Relaxed structures from a DFT study of these cases:
- bis(ethylcyclopentadienyl)ruthenium adsorbed on a full inhibitor layer of isopropanol (bound by iPrOH → C3H7O* + ½ H2; 3.4 per nm²) on bare Cu(111)
- the reaction Ru(EtCp)2 → C14H17Ru* + H* (by C-H scission; Ru(EtCp)2 = bis(ethylcyclopentadienyl)ruthenium) at a full inhibitor layer of isopropanol (bound by iPrOH → C3H7O* + ½ H2; 3.4 per nm²) on bare Cu(111)
- the reaction [C3H7O]* + Ru(EtCp)2 → EtCp* + [C3H7O]Ru(EtCp) (Ru(EtCp)2 = bis(ethylcyclopentadienyl)ruthenium) at a full inhibitor layer of isopropanol (bound by iPrOH → C3H7O* + ½ H2; 3.4 per nm²) on bare Cu(111)
- bis(ethylcyclopentadienyl)ruthenium adsorbed on a full inhibitor layer of isopropanol (bound by iPrOH → C3H7O* + ½ H2; 3.4 per nm²), less one molecule per cell, on bare Cu(111)
- the reaction Ru(EtCp)2 → C14H17Ru* + H* (by C-H scission; Ru(EtCp)2 = bis(ethylcyclopentadienyl)ruthenium) at a full inhibitor layer of isopropanol (bound by iPrOH → C3H7O* + ½ H2; 3.4 per nm²), less one molecule per cell, on bare Cu(111)
- the reaction [C3H7O]* + Ru(EtCp)2 → EtCp* + [C3H7O]Ru(EtCp) (Ru(EtCp)2 = bis(ethylcyclopentadienyl)ruthenium) at a full inhibitor layer of isopropanol (bound by iPrOH → C3H7O* + ½ H2; 3.4 per nm²), less one molecule per cell, on bare Cu(111)

They can include metastable forms and reference structures, such as a clean host or a free molecule. Learned potentials proposed many of the starting structures, and made any amorphous part.

A slab (C26Cu108H46O4Ru), relaxed in r2SCAN+rVV10 with the first 54 atoms held:
185
Lattice="13.0813 0 0 -6.5407 11.3288 0 0 0 27.5" pbc="T T F"
Cu 2.907 0 6
Cu 7.267 0 6
Cu 11.628 0 6
Cu 0.727 1.259 6
Cu 5.087 1.259 6
Cu 9.448 1.259 6
Cu -1.454 2.518 6
Cu 2.907 2.518 6
Cu 7.267 2.518 6
Cu 0.727 3.776 6
Cu 5.087 3.776 6
Cu 9.448 3.776 6
Cu -1.454 5.035 6
Cu 2.907 5.035 6
Cu 7.267 5.035 6
Cu -3.634 6.294 6
Cu 0.727 6.294 6
Cu 5.087 6.294 6
Cu -1.454 7.553 6
Cu 2.907 7.553 6
Cu 7.267 7.553 6
Cu -3.634 8.811 6
Cu 0.727 8.811 6
Cu 5.087 8.811 6
Cu -5.814 10.07 6
Cu -1.453 10.07 6
Cu 2.907 10.07 6
Cu 1.454 0 8.055
Cu 5.814 0 8.055
Cu 10.174 0 8.055
Cu -0.727 1.259 8.055
Cu 3.634 1.259 8.055
Cu 7.994 1.259 8.055
Cu 1.454 2.518 8.055
Cu 5.814 2.518 8.055
Cu 10.174 2.518 8.055
Cu -0.727 3.776 8.055
Cu 3.634 3.776 8.055
Cu 7.994 3.776 8.055
Cu -2.907 5.035 8.055
Cu 1.454 5.035 8.055
Cu 5.814 5.035 8.055
Cu -0.727 6.294 8.055
Cu 3.634 6.294 8.055
Cu 7.994 6.294 8.055
Cu -2.907 7.553 8.055
Cu 1.454 7.553 8.055
Cu 5.814 7.553 8.055
Cu -5.087 8.811 8.055
Cu -0.727 8.811 8.055
Cu 3.634 8.811 8.055
Cu -2.907 10.07 8.055
Cu 1.454 10.07 8.055
Cu 5.814 10.07 8.055
Cu 8.707 0.006 10.141
Cu 2.161 1.25 10.072
Cu 6.537 1.241 10.13
Cu 10.894 1.232 10.142
Cu -0.03 2.526 10.142
Cu 4.361 2.482 10.106
Cu 8.721 2.497 10.091
Cu 2.165 3.769 10.098
Cu 6.557 3.77 10.125
Cu 10.887 3.758 10.085
Cu 0.003 5.021 10.107
Cu 4.337 5.011 10.09
Cu 8.71 5.022 10.119
Cu -2.208 6.28 10.092
Cu 2.17 6.267 10.101
Cu 6.542 6.274 10.09
Cu 0.012 7.52 10.099
Cu 8.708 7.533 10.079
Cu 4.364 7.554 10.106
Cu -2.174 8.814 10.083
Cu 2.18 8.802 10.073
Cu 6.532 8.796 10.122
Cu -4.39 10.061 10.095
Cu -0.007 10.065 10.09
Cu 4.365 10.067 10.11
Cu -2.174 11.317 10.092
Cu 6.51 11.316 10.104
Cu 2.877 0.003 12.086
Cu 0.725 1.263 12.101
Cu 2.902 2.478 12.097
Cu 7.309 2.506 12.138
Cu 5.085 3.744 12.112
Cu 9.446 3.757 12.139
Cu -1.477 5.02 12.071
Cu 5.06 6.259 12.087
Cu -1.452 7.539 12.087
Cu 2.896 7.551 12.101
Cu 7.242 7.569 12.108
Cu -3.623 8.812 12.066
Cu 0.74 8.771 12.093
Cu -1.492 9.992 12.13
Cu 2.876 10.039 12.108
Cu 11.578 0.053 12.22
Cu 9.445 1.244 12.247
Cu 5.043 1.283 12.185
Cu 11.565 2.513 12.232
Cu 0.686 3.705 12.184
Cu 2.978 5.006 12.154
Cu 7.214 4.973 12.203
Cu -3.574 6.298 12.152
Cu 0.687 6.332 12.191
Cu 5.025 8.729 12.181
Cu -5.744 10.081 12.159
Cu 0.759 11.266 12.178
O 1.492 5.018 13.479
O 8.011 6.339 13.495
O 5.844 10.013 13.482
O -0.832 11.23 13.544
H 6.794 1.851 14.017
H -2.158 5.372 14.165
H -0.68 3.1 14.28
Ru 9.734 2.704 14.488
H -4.677 8.7 14.61
H -3.167 10.458 14.626
C 7.609 2.058 14.703
H 6.019 7.378 14.801
H -1.145 8.829 14.75
H 0.829 0.261 14.898
H 3.649 0.851 14.944
H 3.371 3.748 14.921
C 1.647 5.04 14.909
H 3.401 6.29 14.874
C 8.017 6.595 14.902
H 1.87 7.185 14.945
H -3.232 7.719 14.864
C 5.889 10.033 14.912
C -1.099 10.979 14.933
H 8.532 0.054 14.986
H 1.816 2.893 15.007
C -1.911 4.788 15.047
H 4.189 8.719 15.036
H 12.242 0.838 15.089
C -1.339 3.457 15.077
H 7.35 4.215 15.108
H 0.462 9.491 15.06
H 3.8 10.44 15.14
C -4.27 7.857 15.18
H 6.599 9.265 15.228
C -2.577 11.169 15.216
C 8.496 1.095 15.271
C 7.86 3.299 15.345
C 2.362 3.778 15.349
H 0.64 5.063 15.337
H 6.078 5.689 15.252
C 2.395 6.297 15.31
C -0.599 9.597 15.308
C 12.945 0.05 15.371
H 8.549 5.764 15.38
C 6.58 6.649 15.39
C 4.517 9.677 15.447
H 6 0.396 15.511
H -4.28 8.112 16.243
C -1.903 5.295 16.345
H -2.796 11.007 16.275
C 9.183 1.702 16.38
C 8.801 3.071 16.401
H 2.437 3.736 16.438
H 2.484 6.364 16.397
H 6.522 6.923 16.447
H -0.728 9.409 16.378
H 0.003 0.064 16.456
C -0.965 3.235 16.458
H 4.521 9.605 16.537
H -2.273 6.268 16.646
H -0.481 2.342 16.823
H 10.852 0.51 16.976
H 9.196 3.816 17.076
C -1.311 4.337 17.217
C 9.984 0.994 17.422
H 2.235 10.516 17.461
H 10.37 1.735 18.125
C 2.593 11.282 18.152
H 8.261 0.416 18.617
C -1.147 4.511 18.697
H 0.789 3.556 18.88
H -0.792 5.528 18.895
H 3.172 10.786 18.933
H -0.565 2.482 19.216
H -2.126 4.448 19.19
C -0.2 3.505 19.338
H -0.091 3.692 20.407

A slab (C26Cu108H46O4Ru), relaxed in r2SCAN+rVV10 with the first 54 atoms held:
185
Lattice="13.0813 0 0 -6.5407 11.3288 0 0 0 27.5" pbc="T T F"
Cu 2.907 0 6
Cu 7.267 0 6
Cu 11.628 0 6
Cu 0.727 1.259 6
Cu 5.087 1.259 6
Cu 9.448 1.259 6
Cu -1.454 2.518 6
Cu 2.907 2.518 6
Cu 7.267 2.518 6
Cu 0.727 3.776 6
Cu 5.087 3.776 6
Cu 9.448 3.776 6
Cu -1.454 5.035 6
Cu 2.907 5.035 6
Cu 7.267 5.035 6
Cu -3.634 6.294 6
Cu 0.727 6.294 6
Cu 5.087 6.294 6
Cu -1.454 7.553 6
Cu 2.907 7.553 6
Cu 7.267 7.553 6
Cu -3.634 8.811 6
Cu 0.727 8.811 6
Cu 5.087 8.811 6
Cu -5.814 10.07 6
Cu -1.453 10.07 6
Cu 2.907 10.07 6
Cu 1.454 0 8.055
Cu 5.814 0 8.055
Cu 10.174 0 8.055
Cu -0.727 1.259 8.055
Cu 3.634 1.259 8.055
Cu 7.994 1.259 8.055
Cu 1.454 2.518 8.055
Cu 5.814 2.518 8.055
Cu 10.174 2.518 8.055
Cu -0.727 3.776 8.055
Cu 3.634 3.776 8.055
Cu 7.994 3.776 8.055
Cu -2.907 5.035 8.055
Cu 1.454 5.035 8.055
Cu 5.814 5.035 8.055
Cu -0.727 6.294 8.055
Cu 3.634 6.294 8.055
Cu 7.994 6.294 8.055
Cu -2.907 7.553 8.055
Cu 1.454 7.553 8.055
Cu 5.814 7.553 8.055
Cu -5.087 8.811 8.055
Cu -0.727 8.811 8.055
Cu 3.634 8.811 8.055
Cu -2.907 10.07 8.055
Cu 1.454 10.07 8.055
Cu 5.814 10.07 8.055
Cu 2.168 1.242 10.074
Cu 6.525 1.227 10.096
Cu 10.903 1.237 10.091
Cu 0.004 2.53 10.115
Cu 4.359 2.476 10.095
Cu 8.722 2.514 10.081
Cu 2.168 3.77 10.091
Cu 6.545 3.771 10.088
Cu 10.9 3.769 10.058
Cu -0.013 5.025 10.144
Cu 4.343 5.024 10.078
Cu 8.714 5.03 10.103
Cu -2.198 6.296 10.145
Cu 2.162 6.277 10.092
Cu 6.546 6.285 10.082
Cu -0.024 7.515 10.143
Cu 8.718 7.51 10.123
Cu 4.367 7.568 10.109
Cu -2.169 8.786 10.132
Cu 2.16 8.793 10.074
Cu -4.389 10.047 10.108
Cu -0.026 10.054 10.114
Cu 4.359 10.062 10.1
Cu -2.181 11.293 10.107
Cu 2.147 11.311 10.105
Cu 6.528 11.308 10.099
Cu 6.532 8.799 10.154
Cu 11.584 0.054 12.13
Cu 9.437 1.249 12.098
Cu 0.735 1.266 12.105
Cu 2.901 2.475 12.089
Cu 7.28 2.5 12.082
Cu 11.629 2.495 12.106
Cu 5.075 3.745 12.085
Cu 9.458 3.705 12.12
Cu 7.195 4.941 12.134
Cu 2.992 5.011 12.106
Cu 5.062 6.286 12.072
Cu 2.899 7.564 12.093
Cu -3.663 8.801 12.091
Cu 0.75 8.785 12.105
Cu 2.872 10.051 12.096
Cu -3.672 11.317 12.098
Cu 5.048 1.306 12.164
Cu 0.702 3.712 12.216
Cu -1.464 4.992 12.161
Cu 0.723 6.308 12.19
Cu 7.229 7.576 12.152
Cu 5.018 8.765 12.23
Cu -1.511 9.987 12.188
Cu -5.779 10.084 12.226
Cu 0.783 11.313 12.19
Cu 9.471 6.248 12.268
Cu -1.454 7.524 12.299
H 10.215 4.864 13.059
O 1.607 5.018 13.51
O 7.79 6.24 13.513
O 5.719 10.154 13.548
O -0.766 11.31 13.471
C -1.421 7.685 14.233
H 10.467 0.566 14.694
H -0.131 1.118 14.735
H 3.286 3.335 14.731
H 3.973 5.731 14.675
H -0.728 3.619 14.832
H 5.947 4.773 14.807
H 2.78 7.021 14.83
H 0.742 7.447 14.764
H -3.545 8.123 14.792
H 3.413 10.202 14.843
C 5.699 0.034 14.904
H 7.523 3.994 14.948
H 9.712 4.008 14.942
C 1.956 5.009 14.901
C 7.6 6.152 14.932
H 5.819 7.361 14.936
C 5.552 10.489 14.935
H -2.896 10.719 14.901
H 3.861 1.151 14.958
H 6.194 2.115 14.981
H 7.604 1.043 15.065
H 1.61 2.878 15.086
C -0.265 7.665 15.091
C -2.515 8.019 15.107
H 7.324 8.273 15.107
H -5.491 11.183 15.125
C 3.05 6.022 15.186
C 4.13 10.946 15.205
C 0.035 0.209 15.325
C 4.251 0.196 15.321
C 2.39 3.612 15.301
C 6.927 4.842 15.29
H -0.459 10.405 15.271
C 6.569 1.174 15.394
H 1.051 5.299 15.441
H 8.599 6.181 15.38
C 6.811 7.354 15.401
H 5.735 9.575 15.508
C -1.267 4.029 15.677
C 10.407 4.241 15.734
Ru -1.64 6.187 15.954
H 3.251 6.079 16.26
H 3.972 11.091 16.278
H 4.155 0.167 16.41
H -0.051 0.467 16.384
H 2.636 3.563 16.366
H 6.787 4.756 16.371
C -0.618 8.03 16.433
C -2.031 8.259 16.432
H 6.554 1.243 16.484
H 6.693 7.35 16.489
H 1.502 9.804 16.643
C -0.714 4.456 16.923
C 10.094 4.81 17.002
H 0.324 4.406 17.217
H -2.622 8.563 17.286
H 9.111 5.081 17.356
H 1.12 7.463 17.509
C 0.333 8.223 17.571
C 0.969 9.615 17.577
C -1.772 4.954 17.746
H 0.207 10.389 17.686
H 1.678 9.719 18.4
H -0.193 8.055 18.515
C -1.651 5.401 19.166
H -0.667 5.854 19.32
H -2.392 6.18 19.367
H -1.092 3.465 19.975
H 10.257 3.782 20.015
C -1.842 4.24 20.144
H -1.756 4.578 21.178

A slab (C26Cu108H46O4Ru), relaxed in r2SCAN+rVV10 with the first 54 atoms held:
185
Lattice="13.0813 0 0 -6.5407 11.3288 0 0 0 27.5" pbc="T T F"
Cu 2.907 0 6
Cu 7.267 0 6
Cu 11.628 0 6
Cu 0.727 1.259 6
Cu 5.087 1.259 6
Cu 9.448 1.259 6
Cu -1.454 2.518 6
Cu 2.907 2.518 6
Cu 7.267 2.518 6
Cu 0.727 3.776 6
Cu 5.087 3.776 6
Cu 9.448 3.776 6
Cu -1.454 5.035 6
Cu 2.907 5.035 6
Cu 7.267 5.035 6
Cu -3.634 6.294 6
Cu 0.727 6.294 6
Cu 5.087 6.294 6
Cu -1.454 7.553 6
Cu 2.907 7.553 6
Cu 7.267 7.553 6
Cu -3.634 8.811 6
Cu 0.727 8.811 6
Cu 5.087 8.811 6
Cu -5.814 10.07 6
Cu -1.453 10.07 6
Cu 2.907 10.07 6
Cu 1.454 0 8.055
Cu 5.814 0 8.055
Cu 10.174 0 8.055
Cu -0.727 1.259 8.055
Cu 3.634 1.259 8.055
Cu 7.994 1.259 8.055
Cu 1.454 2.518 8.055
Cu 5.814 2.518 8.055
Cu 10.174 2.518 8.055
Cu -0.727 3.776 8.055
Cu 3.634 3.776 8.055
Cu 7.994 3.776 8.055
Cu -2.907 5.035 8.055
Cu 1.454 5.035 8.055
Cu 5.814 5.035 8.055
Cu -0.727 6.294 8.055
Cu 3.634 6.294 8.055
Cu 7.994 6.294 8.055
Cu -2.907 7.553 8.055
Cu 1.454 7.553 8.055
Cu 5.814 7.553 8.055
Cu -5.087 8.811 8.055
Cu -0.727 8.811 8.055
Cu 3.634 8.811 8.055
Cu -2.907 10.07 8.055
Cu 1.454 10.07 8.055
Cu 5.814 10.07 8.055
Cu 8.701 0.003 10.131
Cu 2.172 1.242 10.067
Cu 6.53 1.238 10.1
Cu 10.903 1.223 10.086
Cu -0.016 2.516 10.119
Cu 4.36 2.492 10.095
Cu 8.716 2.507 10.062
Cu 2.168 3.777 10.096
Cu 6.546 3.784 10.085
Cu 10.888 3.762 10.061
Cu 0.001 5.025 10.094
Cu 4.334 5.042 10.117
Cu -2.201 6.286 10.093
Cu 2.17 6.273 10.096
Cu 6.535 6.277 10.094
Cu -0.019 7.531 10.116
Cu 8.71 7.525 10.136
Cu 4.368 7.552 10.132
Cu -2.189 8.819 10.104
Cu 2.173 8.799 10.063
Cu 6.536 8.789 10.143
Cu -4.375 10.029 10.144
Cu -0.015 10.071 10.094
Cu 4.362 10.051 10.097
Cu -2.179 11.32 10.091
Cu 6.532 11.298 10.091
Cu 8.734 5.04 10.187
Cu 11.594 0.026 12.124
Cu 0.736 1.252 12.083
Cu 2.894 2.48 12.089
Cu 7.265 2.515 12.067
Cu 11.602 2.496 12.142
Cu 5.064 3.751 12.076
Cu -1.47 4.994 12.053
Cu 0.684 6.336 12.14
Cu 7.267 7.528 12.146
Cu -1.464 7.562 12.12
Cu 2.881 7.567 12.101
Cu 0.738 8.796 12.085
Cu -1.492 10.033 12.138
Cu 2.868 10.049 12.102
Cu -3.66 11.321 12.096
Cu 9.435 1.247 12.155
Cu 5.045 1.318 12.165
Cu 0.671 3.694 12.162
Cu 9.45 3.737 12.171
Cu 2.932 5.006 12.188
Cu 7.301 4.968 12.176
Cu 5.016 6.284 12.162
Cu -3.627 8.772 12.212
Cu 5.019 8.78 12.206
Cu -5.746 10.055 12.201
Cu 0.785 11.32 12.192
Cu -3.557 6.255 12.343
H 10.167 2.462 13.091
O 1.368 5.021 13.492
O 6.467 6.183 13.54
O 5.818 10.139 13.528
O -0.773 11.319 13.485
C -2.924 7.362 13.921
H -0.702 7.103 14.332
H 6.211 3.749 14.607
H 4.636 4.547 14.646
H -0.707 1.273 14.667
C -1.68 7.41 14.689
H 8.106 7.919 14.651
H 0.885 0.497 14.791
H 3.521 0.1 14.89
H -1.777 3.551 14.853
H 8.625 3.673 14.883
C 1.149 4.998 14.906
C 6.304 5.883 14.93
C -3.918 7.845 14.863
C 5.758 10.466 14.92
H 3.746 11.212 14.879
C -0.87 11.268 14.912
H 4.372 1.649 15.031
H 1.065 2.849 14.961
H 4.609 7.195 15.028
C 5.633 4.535 15.103
H 0.068 5.114 15.06
H 1.597 7.106 15.078
H 3.856 9.464 15.148
H 7.806 0.082 15.164
C -0.14 0.485 15.175
H 6.961 1.635 15.227
H -0.9 10.207 15.186
C 4.379 0.601 15.349
H 2.667 3.52 15.289
H 7.312 5.846 15.355
H 2.954 6.027 15.428
C 4.315 10.426 15.388
C 6.902 0.583 15.52
C 1.596 3.66 15.461
C 1.879 6.159 15.549
H 6.344 9.709 15.455
C 5.523 6.997 15.593
H 6.109 7.913 15.609
C 9.276 4.023 15.673
C 10.704 3.957 15.655
Ru -2.964 6.063 15.759
C -1.903 7.952 15.996
C -3.305 8.206 16.098
H -0.118 0.71 16.245
H 5.526 4.275 16.161
H 4.264 0.564 16.436
H 1.406 3.594 16.536
H -0.018 8.759 16.55
H 4.249 10.593 16.466
H 6.875 0.527 16.611
H 1.657 6.218 16.618
H 5.257 6.742 16.622
C -1.899 4.534 16.869
C 8.881 4.641 16.896
C -0.846 8.226 17.03
H -3.818 8.604 16.962
H -0.863 4.638 17.16
H 7.868 4.83 17.221
H -0.42 7.28 17.378
C 10.059 4.972 17.64
H -1.736 10.004 17.894
C -1.349 9.035 18.218
H -2.153 8.515 18.742
H -0.545 9.215 18.933
C -2.973 5.544 19.019
H -2.063 6.141 19.13
H 9.265 6.225 19.163
H -2.15 3.771 19.964
H 9.171 3.851 20.005
C 10.082 4.446 20.086
H 10.125 4.871 21.09

A slab (C12Cu108H28O4), relaxed in r2SCAN+rVV10 with the first 54 atoms held:
152
Lattice="13.0813 0 0 -6.5407 11.3288 0 0 0 25" pbc="T T F"
Cu 2.907 0 6
Cu 7.267 0 6
Cu 11.628 0 6
Cu 0.727 1.259 6
Cu 5.087 1.259 6
Cu 9.448 1.259 6
Cu -1.454 2.518 6
Cu 2.907 2.518 6
Cu 7.267 2.518 6
Cu 0.727 3.776 6
Cu 5.087 3.776 6
Cu 9.448 3.776 6
Cu -1.454 5.035 6
Cu 2.907 5.035 6
Cu 7.267 5.035 6
Cu -3.634 6.294 6
Cu 0.727 6.294 6
Cu 5.087 6.294 6
Cu -1.454 7.553 6
Cu 2.907 7.553 6
Cu 7.267 7.553 6
Cu -3.634 8.811 6
Cu 0.727 8.811 6
Cu 5.087 8.811 6
Cu -5.814 10.07 6
Cu -1.453 10.07 6
Cu 2.907 10.07 6
Cu 1.454 0 8.056
Cu 5.814 0 8.056
Cu 10.174 0 8.056
Cu -0.727 1.259 8.056
Cu 3.634 1.259 8.056
Cu 7.994 1.259 8.056
Cu 1.454 2.518 8.056
Cu 5.814 2.518 8.056
Cu 10.174 2.518 8.056
Cu -0.727 3.776 8.056
Cu 3.634 3.776 8.056
Cu 7.994 3.776 8.056
Cu -2.907 5.035 8.056
Cu 1.454 5.035 8.056
Cu 5.814 5.035 8.056
Cu -0.727 6.294 8.056
Cu 3.634 6.294 8.056
Cu 7.994 6.294 8.056
Cu -2.907 7.553 8.056
Cu 1.454 7.553 8.056
Cu 5.814 7.553 8.056
Cu -5.087 8.811 8.056
Cu -0.727 8.811 8.056
Cu 3.634 8.811 8.056
Cu -2.907 10.07 8.056
Cu 1.454 10.07 8.056
Cu 5.814 10.07 8.056
Cu 2.173 1.243 10.077
Cu 6.529 1.239 10.107
Cu 10.903 1.23 10.097
Cu -0.002 2.519 10.108
Cu 4.36 2.489 10.103
Cu 8.719 2.505 10.077
Cu 2.169 3.776 10.102
Cu 6.537 3.772 10.085
Cu 10.894 3.765 10.073
Cu -0.002 5.024 10.11
Cu 4.34 5.043 10.132
Cu 8.707 5.021 10.097
Cu -2.187 6.284 10.073
Cu 2.164 6.271 10.105
Cu 6.528 6.286 10.105
Cu -0.002 7.529 10.111
Cu 4.371 7.544 10.146
Cu 8.7 7.535 10.1
Cu -2.177 8.816 10.101
Cu 2.174 8.798 10.076
Cu -4.383 10.054 10.113
Cu -0.014 10.071 10.105
Cu 4.366 10.051 10.099
Cu -2.174 11.314 10.104
Cu 2.155 11.318 10.115
Cu 6.527 11.299 10.098
Cu 6.536 8.79 10.15
Cu 11.577 0.06 12.142
Cu 0.733 1.255 12.092
Cu 9.438 1.264 12.12
Cu 2.898 2.479 12.1
Cu 7.287 2.514 12.093
Cu 11.591 2.516 12.114
Cu 5.074 3.742 12.095
Cu 9.449 3.75 12.13
Cu -1.504 5.014 12.104
Cu 7.289 4.965 12.128
Cu -3.599 6.267 12.111
Cu -1.482 7.526 12.125
Cu 2.885 7.56 12.109
Cu -3.628 8.782 12.124
Cu 0.726 8.784 12.101
Cu 2.87 10.051 12.103
Cu -3.655 11.32 12.102
Cu 5.054 1.307 12.187
Cu 0.663 3.695 12.173
Cu 2.949 5.011 12.186
Cu 0.661 6.343 12.178
Cu 5.043 6.275 12.224
Cu 7.331 7.543 12.19
Cu 5.026 8.771 12.201
Cu -1.502 9.985 12.175
Cu -5.742 10.062 12.205
Cu 0.789 11.318 12.19
O 1.4 5.015 13.472
O 6.618 6.226 13.538
O 5.791 10.129 13.495
O -0.752 11.287 13.482
H 5.931 3.965 14.69
H 0.735 0.524 14.828
H 12.174 1.196 14.787
C 1.35 5.01 14.905
H 7.935 5.445 14.9
C 6.92 5.869 14.896
C 5.717 10.368 14.909
H 3.646 10.937 14.892
H -2.941 11.069 14.934
C -0.791 11.228 14.914
H 1.598 2.873 15.009
H 1.39 7.162 15.036
H 7.841 0.382 15.102
H 4.215 1.394 15.109
H 3.11 3.79 15.09
H 2.984 6.397 15.085
H 3.912 9.197 15.093
C 12.804 0.417 15.231
H 6.761 1.782 15.156
H 0.288 4.96 15.183
H -0.635 10.176 15.191
C 4.384 0.35 15.393
C 2.065 3.774 15.415
C 5.932 4.824 15.37
H 4.925 5.245 15.386
C 1.947 6.304 15.423
H 7.606 7.847 15.367
H 6.355 9.62 15.388
C 4.285 10.187 15.371
C 6.878 0.742 15.474
H 5.891 7.547 15.74
C 6.894 7.114 15.754
H -0.238 0.573 16.312
H 6.181 4.473 16.374
H 4.302 0.264 16.479
H 2.037 3.724 16.506
H 1.928 6.335 16.515
H 4.206 10.302 16.454
H 6.887 0.708 16.566
H 7.159 6.882 16.788

A slab (C16Cu108H30O3), relaxed in r2SCAN+rVV10 with the first 54 atoms held:
157
Lattice="13.0813 0 0 -6.5407 11.3288 0 0 0 27.5" pbc="T T F"
Cu 2.907 0 6
Cu 7.267 0 6
Cu 11.628 0 6
Cu 0.727 1.259 6
Cu 5.087 1.259 6
Cu 9.448 1.259 6
Cu -1.454 2.518 6
Cu 2.907 2.518 6
Cu 7.267 2.518 6
Cu 0.727 3.776 6
Cu 5.087 3.776 6
Cu 9.448 3.776 6
Cu -1.454 5.035 6
Cu 2.907 5.035 6
Cu 7.267 5.035 6
Cu -3.634 6.294 6
Cu 0.727 6.294 6
Cu 5.087 6.294 6
Cu -1.454 7.553 6
Cu 2.907 7.553 6
Cu 7.267 7.553 6
Cu -3.634 8.811 6
Cu 0.727 8.811 6
Cu 5.087 8.811 6
Cu -5.814 10.07 6
Cu -1.453 10.07 6
Cu 2.907 10.07 6
Cu 1.454 0 8.055
Cu 5.814 0 8.055
Cu 10.174 0 8.055
Cu -0.727 1.259 8.055
Cu 3.634 1.259 8.055
Cu 7.994 1.259 8.055
Cu 1.454 2.518 8.055
Cu 5.814 2.518 8.055
Cu 10.174 2.518 8.055
Cu -0.727 3.776 8.055
Cu 3.634 3.776 8.055
Cu 7.994 3.776 8.055
Cu -2.907 5.035 8.055
Cu 1.454 5.035 8.055
Cu 5.814 5.035 8.055
Cu -0.727 6.294 8.055
Cu 3.634 6.294 8.055
Cu 7.994 6.294 8.055
Cu -2.907 7.553 8.055
Cu 1.454 7.553 8.055
Cu 5.814 7.553 8.055
Cu -5.087 8.811 8.055
Cu -0.727 8.811 8.055
Cu 3.634 8.811 8.055
Cu -2.907 10.07 8.055
Cu 1.454 10.07 8.055
Cu 5.814 10.07 8.055
Cu 13.057 0.005 10.126
Cu 2.152 1.247 10.094
Cu 6.53 1.236 10.1
Cu 10.926 1.241 10.146
Cu 4.368 2.485 10.095
Cu 8.721 2.5 10.074
Cu 10.909 3.743 10.104
Cu 2.163 3.771 10.102
Cu 6.544 3.782 10.103
Cu 0 5.022 10.102
Cu 4.332 5.019 10.104
Cu 8.708 5.035 10.108
Cu -2.213 6.282 10.101
Cu 2.167 6.27 10.113
Cu 6.542 6.277 10.1
Cu -0.001 7.523 10.102
Cu 4.35 7.537 10.073
Cu 8.706 7.529 10.103
Cu -2.179 8.816 10.102
Cu 2.174 8.795 10.074
Cu 6.536 8.79 10.114
Cu -4.378 10.059 10.079
Cu -0.013 10.064 10.1
Cu 4.363 10.074 10.1
Cu -2.171 11.315 10.098
Cu 2.16 11.311 10.107
Cu -0.006 2.508 10.161
Cu 9.431 1.238 12.097
Cu 2.926 2.492 12.076
Cu 7.276 2.514 12.089
Cu 9.442 3.741 12.086
Cu 5.081 3.761 12.112
Cu -1.489 5.033 12.089
Cu 5.055 6.284 12.094
Cu -1.465 7.538 12.113
Cu 2.912 7.564 12.111
Cu -3.641 8.814 12.096
Cu 0.739 8.784 12.096
Cu 5.055 8.769 12.108
Cu 2.888 10.029 12.114
Cu 7.263 10.053 12.112
Cu -3.645 11.3 12.07
Cu 0.757 1.239 12.202
Cu 5.05 1.305 12.179
Cu 0.694 3.737 12.156
Cu 2.967 5.017 12.189
Cu 7.219 4.959 12.186
Cu -3.576 6.291 12.195
Cu 0.686 6.346 12.179
Cu 7.215 7.597 12.168
Cu -1.486 9.981 12.18
Cu 5.043 11.248 12.241
Cu 0.79 11.315 12.174
Cu 11.596 2.529 12.25
O 1.438 5.038 13.517
O 7.962 6.287 13.497
O -0.736 11.3 13.484
C 0.099 0.171 14.298
C 0.426 1.556 14.326
C 11.763 0.045 14.446
H 9.089 1.282 14.369
H -5.729 10.688 14.399
H 1.415 1.955 14.515
C -0.804 2.28 14.512
H 9.682 3.719 14.546
C 11.221 1.353 14.638
H 4.71 10.454 14.697
H -0.866 3.333 14.751
H 6.819 1.889 14.935
C 1.458 5.154 14.945
C 7.894 6.348 14.926
C -0.721 11.312 14.916
H 6.46 4.736 15.03
H 3.611 5.087 15.033
H -0.657 5.615 15.023
H 5.749 6.358 14.985
H 2.931 6.721 14.957
H 0.403 7.027 15.018
H -4.091 8.206 14.95
H 7.225 8.385 15.04
C 9.828 1.633 15.113
H 5.063 1.988 15.113
H -2.027 9.605 15.061
H -2.859 11.17 15.085
H 0.164 10.737 15.229
H 8.723 5.739 15.311
C 5.951 1.415 15.399
C 9.557 3.091 15.438
H 1.35 4.139 15.354
C 2.794 5.722 15.385
C 6.575 5.763 15.39
C 0.291 6.008 15.403
C 8.076 7.784 15.379
C -1.972 10.63 15.435
H 8.535 3.227 15.794
H 9.646 1.011 15.998
H 10.238 3.463 16.208
H 6.065 1.456 16.485
H 2.849 5.796 16.474
H 6.504 5.764 16.48
H 0.243 6.047 16.494
H 8.136 7.848 16.467
H -1.984 10.609 16.527

A molecule (C10H16ORu), relaxed in r2SCAN+rVV10:
28
C10H16ORu
C -0.882 1.999 -1.89
C 0.266 1.322 -2.617
C -0.204 0.189 -3.513
O 1.187 0.814 -1.671
H -1.407 1.262 -1.278
H -0.507 2.785 -1.235
H -1.589 2.437 -2.597
H 0.805 2.064 -3.221
H -0.89 0.555 -4.279
H 0.646 -0.288 -4.002
H -0.718 -0.562 -2.908
Ru 1.372 -0.287 -0.194
C 1.596 -0.672 1.908
C 0.215 -0.541 1.534
C -0.766 0.427 2.103
C -1.421 -0.113 3.377
C -0.062 -1.584 0.577
C 1.152 -2.318 0.357
C 2.165 -1.757 1.192
H 2.122 -0.012 2.582
H -0.255 1.37 2.317
H -1.531 0.648 1.355
H -0.671 -0.319 4.142
H -1.952 -1.045 3.174
H -2.135 0.604 3.784
H -1.018 -1.774 0.111
H 1.283 -3.143 -0.327
H 3.2 -2.061 1.218
